DFT results

Q: What does ωB97M-V//r2SCAN+rVV10 give for a full inhibitor layer of (dimethylamino)dimethyl(3,3,3-trifluoropropyl)silane (bound by SiMe2(C2H4CF3)(NMe2) + H* → SiC5H10F3* + C2H7N) on amorphous HfO2 with 6.7 OH per nm² (1.19 nm² cell, 1.7 molecules per nm²) (remark: r2SCAN+rVV10 missed its lab check on layers' densities and losses; one patch of a glass that a learned potential made)?
A: The mean energy of reaction per molecule is -1.38 eV.

Task: estimate the RPBE//r2SCAN+rVV10 result for a full inhibitor layer of benzaldehyde (bound by benzaldehyde → benzaldehyde*) on clean TiN(100) surface (lateral cell area 1.78 nm², 2.2 molecules per square nanometre) (remark: r2SCAN+rVV10 missed its lab check on layers' densities and losses; some of the full layer's molecules are radicals).
Answer: mean energy of reaction per molecule 0.07 eV

Task: estimate the r2SCAN+rVV10 result for a full inhibitor layer of aniline (bound by aniline → C6H6N* + ½ H2) on W(110), with half a layer of O in threefold hollows (2×1) (1.70 nm² cell, 3.5 molecules per nm²) (remark: this method missed its lab check on layers' densities and losses).
Answer: mean energy of reaction per molecule -1.35 eV

Q: What does rev-vdW-DF2//r2SCAN+rVV10 give for a full inhibitor layer of bis(dimethylamino)dimethylsilane (bound by SiMe2(NMe2)2 + H* → SiC4H12N* + C2H7N) on w-CoO(0001) with a bridging OH density of 5.7 × 10¹⁴ cm⁻² (Co native oxide model) (lateral cell area 1.40 nm², 2.8 molecules per square nanometre) (remark: r2SCAN+rVV10 missed its lab check on layers' densities and losses; this form may be reached only by further steps; this method nearly closes the oxide's gap)?
A: The mean energy of reaction per molecule is -0.91 eV.